TiRuRhIn [F-43m] was studied in LDA (VWN), where its density of electronic states g(E) within roughly 0.2 eV on either side of the Fermi level equals 0.159 states/eV per atom and its mean Fermi speed equals 3.354 10⁵ m/s.
Ag₈Ge [#139] was studied in r2SCAN meta-GGA, where its density of electronic states g(E) within roughly 0.2 eV on either side of the Fermi level equals 0.234 states/eV per atom, its arithmetic mean of the Voigt and Reuss shear moduli equals 27.19 GPa, its modulus of elasticity (Hill average) equals 74.81 GPa, its elastic stiffness constant C11 equals 139.5 GPa, its elastic stiffness constant C12 equals 68.96 GPa and its elastic stiffness constant C13 equals 91.04 GPa.
Within DFT-LDA, WMn₂AlB₄ [#47] (in the CrMn₂AlB₄ lattice) is found to have a density of electronic states g(E) within roughly 0.2 eV on either side of the Fermi level of 0.607 states/eV per atom, a DOS spin polarization near EF of 37.71 % and a maximum site-projected spin moment of 0.592 Bohr magnetons.
Within r2SCAN meta-GGA, AuCu I (biaxially strained by -3% in the (100) plane) is found to have a density of electronic states g(E) within roughly 0.2 eV on either side of the Fermi level of 0.264 states/eV per atom, a mean Fermi speed of 11.94 10⁵ m/s and a mean in-plane normal stress in the tension-positive convention of -1.380 GPa.
MgScS2 [R-3m] was studied in mBEEF, where its density of electronic states g(E) within roughly 0.2 eV on either side of the Fermi level equals 0.438 states/eV per atom and its mean Fermi speed equals 4.436 10⁵ m/s.
Within HSE06 hybrid DFT, VPd₆Au₂ [#12] (sheared by +3% between the [001] and [010] axes) is found to have a density of electronic states g(E) within roughly 0.2 eV on either side of the Fermi level of 0.374 states/eV per atom, a DOS spin polarization near EF of 20.55 % and a maximum site-projected spin moment of 2.045 Bohr magnetons.
Within DFT (PBEsol), Ge7C3 [Cm] (on the lattice of Si7C3) (remark: doubtful) is found to have a density of electronic states g(E) within roughly 0.2 eV on either side of the Fermi level of 0.123 states/eV per atom.
Within DFT (PBEsol), Ag₅Tl₃ [#12] (in the Ag₅Al₃ lattice) is found to have a density of electronic states g(E) within roughly 0.2 eV on either side of the Fermi level of 0.254 states/eV per atom.
Within DFT-LDA, 1T-silicon ditelluride (under uniaxial strain of -1.5% in the [112̄0] direction) is found to have a density of electronic states g(E) within roughly 0.2 eV on either side of the Fermi level of 0.465 states/eV per atom and a mean Fermi speed of 5.354 10⁵ m/s.
Within DFT-LDA, WMnAs [#129] (remark: not the ground state) is found to have a density of electronic states g(E) within roughly 0.2 eV on either side of the Fermi level of 0.841 states/eV per atom, a DOS spin polarization near EF of -6.16 %, a maximum site-projected spin moment of 2.477 Bohr magnetons, a magnetocrystalline anisotropy energy (MAE, easy axis positive) of -0.510 meV atom⁻¹, a magnetocrystalline anisotropy energy density (positive for an easy axis) of -5.391 MJ/m³ and an atomic orbital magnetic moment (most magnetic element) of 0.090 Bohr magnetons.
Within vdW-DF3-opt1, Al₃BiTe₂ [#139] (in the In₃BiTe₂ lattice) is found to have a density of electronic states g(E) within roughly 0.2 eV on either side of the Fermi level of 0.426 states/eV per atom.
Within vdW-DF2, Ni₂Pd₂Sn₃ [#38] (remark: doubtful: it relaxed to a cell whose proportions differ from the given one's by over 8%) is found to have a density of electronic states g(E) within roughly 0.2 eV on either side of the Fermi level of 0.573 states/eV per atom.
Within r2SCAN meta-GGA, Nb₃AlN [#63] is found to have a density of electronic states g(E) within roughly 0.2 eV on either side of the Fermi level of 0.531 states/eV per atom, an arithmetic mean of the Voigt and Reuss shear moduli of 94.55 GPa, a modulus of elasticity (Hill average) of 246.4 GPa, a ν_VRH of 0.303, a longitudinal sound velocity vl (polycrystalline) of 6.802 km s⁻¹ and a polycrystalline transverse sound velocity of 3.615 km s⁻¹.
Hf₃Al₅ [#47] was studied in r2SCAN meta-GGA, where its density of electronic states g(E) within roughly 0.2 eV on either side of the Fermi level equals 0.444 states/eV per atom.
Sn₄CdTe₅ [#79] (in the Sn₄GeTe₅ lattice) was studied in DFT (PBEsol), where its density of electronic states g(E) within roughly 0.2 eV on either side of the Fermi level equals 0.130 states/eV per atom.
Ni2AgCu5 [Pmm2] (-3% uniaxial strain along [100]) was studied in DFT-LDA, where its density of electronic states g(E) within roughly 0.2 eV on either side of the Fermi level equals 0.502 states/eV per atom.
Within optB86b-vdW, BaLi2Ga [R-3m] is found to have a density of electronic states g(E) within roughly 0.2 eV on either side of the Fermi level of 0.762 states/eV per atom and a mean Fermi speed of 3.724 10⁵ m/s.
Within DFT (PBEsol), Ni3Tl2SeS [R3m] is found to have a density of electronic states g(E) within roughly 0.2 eV on either side of the Fermi level of 0.666 states/eV per atom, an arithmetic mean of the Voigt and Reuss shear moduli of 26.92 GPa, a modulus of elasticity (Hill average) of 71.94 GPa, an elastic stiffness constant C11 of 110.9 GPa, an elastic stiffness constant C12 of 67.95 GPa and an elastic stiffness constant C13 of 46.55 GPa.
cubic Laves phase HfW₂ was studied in r²SCAN-L, where its density of electronic states g(E) within roughly 0.2 eV on either side of the Fermi level equals 0.424 states/eV per atom.
Within SCAN, CrRuFeGa [#216] is found to have a density of electronic states g(E) within roughly 0.2 eV on either side of the Fermi level of 0.782 states/eV per atom, a mean Fermi speed of 1.897 10⁵ m/s, a DOS spin polarization near EF of -24.70 % and a maximum site-projected spin moment of 2.291 Bohr magnetons.
Mg2LiCd3Cu2 [C222] was studied in vdW-DF-C09, where its density of electronic states g(E) within roughly 0.2 eV on either side of the Fermi level equals 0.233 states/eV per atom.
BaCuTe₂ [#129] ((001) plane strained biaxially by +1%, remaining dimensions unchanged) was studied in v2-sregTM, where its density of electronic states g(E) within roughly 0.2 eV on either side of the Fermi level equals 0.253 states/eV per atom.
NpPt [Cmcm] was studied in optB88-vdW+SOC, where its density of electronic states g(E) within roughly 0.2 eV on either side of the Fermi level equals 2.745 states/eV per atom, its maximum site-projected spin moment equals 3.227 Bohr magnetons and its largest absolute orbital contribution to an atom's magnetic moment equals 3.262 Bohr magnetons.
Ti4WCu3 [P4/mmm] (-4.5% biaxial strain in the (100) plane) was studied in r2SCAN meta-GGA, where its density of electronic states g(E) within roughly 0.2 eV on either side of the Fermi level equals 0.967 states/eV per atom, its DOS spin polarization near EF equals 11.25 %, its maximum site-projected spin moment equals 0.734 Bohr magnetons, its energy difference ΔE with respect to the unstrained lattice equals 28.95 meV atom⁻¹ and its mean in-plane normal stress in the tension-positive convention equals -5.397 GPa.